First-principles data

crystal	symmetry	system	functional	volume per atom [A^3/atom]
tetragonal TaScO₄	P4̄m2, no. 115	at 4 GPa	DFT-PBEsol	10.2
Ni2GeSi	P21/m	at 6 GPa	DFT-PBE	12.5